First-principles data

When WSn2S3Te2Se in No. 8 is calculated with rev-vdW-DF2, the density of electronic states g(E) within roughly 0.2 eV on either side of the Fermi level is 0.535 states/eV per atom.

When Zr2TiV6Mn3 in No. 71 is calculated with MACE-MPA-0 (machine-learned potential), the cell volume per atom is 14.3 Å3/atom.